We ran r2SCAN molecular dynamics on one impact of a neutral 25 eV Ar atom on monolayer of MoS2 (incident along the normal, on a line that passes 0.98 Å from S at the top and 1.12 Å from Mo 1.6 Å below the top, slab at 0 K) (remark: not checked against measurements; one trajectory, not a mean) and found that its reflected Ar kinetic energy is 3.82 eV, its final-to-initial energy ratio of scattered Ar is 15.3 %, its outgoing angle of the reflected argon atom with respect to the surface normal is 4 degrees and its angle between the incident and final velocities of the scattered Ar is 176 degrees.
We ran r2SCAN molecular dynamics on one impact of a neutral 15 eV Ar atom on bare W(110) (incident along the normal, on a line that passes 0.87 Å from W at the top and 0.84 Å from W 2.1 Å below the top, slab at 0 K) (remark: not checked against measurements; one trajectory, not a mean) and found that its reflected Ar kinetic energy is 9.32 eV, its final-to-initial energy ratio of scattered Ar is 62.2 %, its outgoing angle of the reflected argon atom with respect to the surface normal is 44 degrees and its angle between the incident and final velocities of the scattered Ar is 136 degrees.
When one impact of a neutral 15 eV Ar atom on pristine Cu(111) (normal incidence, aimed 0.1 Å from the topmost Cu atom, impact parameters 0.10 Å to top-layer Cu and 1.36 Å to Cu lying 2.1 Å below the top, slab temperature 0 K) is calculated with PBEsol molecular dynamics (remark: not checked against measurements; one trajectory, not a mean), the reflected Ar kinetic energy is 2.32 eV and the final-to-initial energy ratio of scattered Ar is 15.5 %.
When one impact of a neutral 35 eV Ar atom on free sheet of graphene (incident along the normal, aimed at a point 0.1 Å from the middle of the widest gap between the top atoms, on a line that passes 1.32 Å from C at the top and 1.36 Å from C at the top, slab at 0 K) is calculated with r2SCAN molecular dynamics (remark: not checked against measurements; one trajectory, not a mean), the reflected Ar kinetic energy is 1.51 eV, the final-to-initial energy ratio of scattered Ar is 4.3 %, the outgoing angle of the reflected argon atom with respect to the surface normal is 6 degrees and the angle between the incident and final velocities of the scattered Ar is 174 degrees.
When one impact of a neutral 15 eV Ar atom on fluorinated monoclinic HfO2(-111) surface with 18.3 F atoms per nm² (incident along the normal, aimed at a point 0.1 Å from the middle of the widest gap between the top atoms, on a line that passes 1.73 Å from F 1.0 Å above the top and 1.85 Å from F 0.3 Å above the top, slab at 0 K) is calculated with r2SCAN molecular dynamics (remark: not checked against measurements; the total energy wasn't well conserved; one trajectory, not a mean), the reflected Ar kinetic energy is 5.23 eV and the final-to-initial energy ratio of scattered Ar is 34.9 %.
We ran r2SCAN molecular dynamics on one impact of a neutral 25 eV Ar atom on Si(100)-(2×1), with one Br on each dimer atom (incident along the normal, aimed at a point 0.1 Å from the highest Si atom, on a line that passes 0.77 Å from Br 2.1 Å above the top and 0.10 Å from Si at the top, slab at 0 K) (remark: not checked against measurements; one trajectory, not a mean) and found that its reflected Ar kinetic energy is 4.70 eV, its final-to-initial energy ratio of scattered Ar is 18.8 %, its outgoing angle of the reflected argon atom with respect to the surface normal is 28 degrees and its angle between the incident and final velocities of the scattered Ar is 152 degrees.
We ran r2SCAN molecular dynamics on one impact of a neutral 25 eV Ar atom on SiO2 (amorphous, 1.4 free OH/nm²) (incident along the normal, on a line that passes 1.52 Å from O 3.6 Å below the top and 1.12 Å from O 6.3 Å below the top, slab at 0 K) (remark: not checked against measurements; the total energy wasn't well conserved; one trajectory, not a mean; a learned potential made the glass) and found that its reflected Ar kinetic energy is 1.35 eV and its final-to-initial energy ratio of scattered Ar is 5.4 %.
We ran r2SCAN molecular dynamics on one impact of a neutral 25 eV Ar atom on Si0.5Ge0.5(100)-2×1 passivated with one chlorine atom per dimer atom (incident along the normal, aimed at a point 0.1 Å from the middle of the widest gap between the top atoms, on a line that passes 1.85 Å from Ge 1.2 Å below the top and 0.23 Å from Ge 2.5 Å below the top, slab at 0 K) (remark: not checked against measurements; one trajectory, not a mean) and found that its reflected Ar kinetic energy is 2.66 eV, its final-to-initial energy ratio of scattered Ar is 10.6 %, its outgoing angle of the reflected argon atom with respect to the surface normal is 4 degrees and its angle between the incident and final velocities of the scattered Ar is 176 degrees.